Calculated properties

Bi3O6Sc [R-3, no. 148]; G0W0 with the Bethe-Salpeter equation (from r2SCAN); lowest direct excitonic transition energy from G₀W₀ and the Bethe–Salpeter equation: 3.61 eV; computed binding energy of the exciton associated with the optical gap: 0.35 eV
clinopyroxene magnesium metagermanate; G0W0 with the Bethe-Salpeter equation (from r2SCAN); lowest direct excitonic transition energy from G₀W₀ and the Bethe–Salpeter equation: 5.44 eV; computed binding energy of the exciton associated with the optical gap: 0.52 eV
scandium(III) selenite (Sc2(SeO3)3) [P6_3/m, no. 176]; G0W0 with the Bethe-Salpeter equation (from r2SCAN); lowest direct excitonic transition energy from G₀W₀ and the Bethe–Salpeter equation: 6.17 eV; computed binding energy of the exciton associated with the optical gap: 1.06 eV
gamma-calcium orthosilicate; G0W0 with the Bethe-Salpeter equation (from r2SCAN); lowest direct excitonic transition energy from G₀W₀ and the Bethe–Salpeter equation: 6.52 eV; computed binding energy of the exciton associated with the optical gap: 0.85 eV